At the DFT-r2SCAN level, the W-H pair (W on Mo's site and interstitial H) in Mo [Im-3m] (108-site supercell, 1.84 Å apart, sharing 2 host neighbours, H beside 3 Mo) shows a closest H-Mo contact of 1.83 angstrom.